PET-OMat-S (machine-learned potential) run on ZrTiAs2 (space group P-6m2) finished: bulk modulus = 118 GPa
MACE-MPA-0 (machine-learned potential) run on Zn3Cd2MgTe6 (space group P3m1) finished: bulk modulus = 39 GPa
DFT (PBEsol) run on InP (space group P42/mnm) finished: bulk modulus = 61 GPa [experiment: InP (cubic, F-43m): bulk modulus 71 GPa]
BEEF-vdW run on KSbS2 (space group P-3m1) finished: bulk modulus = 38 GPa
DFT (PBEsol) run on AgPtIn2 (space group P4/mmm) finished: bulk modulus = 108 GPa
HISS run on RhCr2 (space group Fd-3m) finished: bulk modulus = 304 GPa
DFT (PBEsol) run on MoSbAs (space group Cmc2_1) finished: bulk modulus = 134 GPa
DFT (PBEsol) run on RhCo4Ta3 (space group Cmmm) finished: bulk modulus = 259 GPa
DFT (PBEsol) run on Mg2AgZnHg2 (space group C2/m) finished: bulk modulus = 70 GPa
MACE-MPA-0 (machine-learned potential) run on Mg3CaSe4 (space group Cm) finished: bulk modulus = 42 GPa
PET-OMat-S (machine-learned potential) run on YSc2S3 (space group P-3m1) finished: bulk modulus = 96 GPa
DFT (PBEsol) run on Ag5Zr (space group P4/mmm) finished: bulk modulus = 116 GPa